## β-Ga2O3 (C2/m) with 4.17% Bi occupancy of the Ga sublattice (N_Bi = 1.6×10²¹ cm⁻³), ordered neutral dopants, site CN = 6 (O neighbors), undoped-host lattice (r2SCAN), site sym. m, w/o SOC
HSE06 on r2SCAN geometries results
remark: not checked against measurements
calculated centroid of the Bi s-derived gap state above the VBM: 1.66 eV
calculated Bi s in-gap band minimum above the valence-band edge: 1.60 eV
calculated upper edge of the Bi s impurity band in the gap, above the VBM: 1.72 eV
occupation fraction of the Bi s-derived gap state: 100 %
Bi site projection of the Bi s impurity level in the gap: 30 %